Calculated properties

1. ordered Mg0.5Cd0.5Te (I-42d): PET-OMat-S (machine-learned potential) atomic volume 35.4 Å³/atom
2. InAlGa2As4 (P-42m): r²SCAN atomic volume 24.1 Å³/atom